## alpha-quartz SiO2 (No. 154), fluorine-fluorine pair (F_i–F_O), charge -1, spin 1/2, about C1 symmetry, nucleus: F with 1 Si at 1.67 Å, part of the defect, 2.8 Å from the atom with the most spin
HSE06 results
remark: this charge is never the stable one; in a test radical the isotropic part was over 25% off the all-electron value
principal ¹⁹F hyperfine value (smallest in size): 145 MHz
principal ¹⁹F hyperfine value (middle in size): 149 MHz
principal ¹⁹F hyperfine value (largest in size): 347 MHz
core-polarization part of the isotropic ¹⁹F hyperfine coupling: -40.3 MHz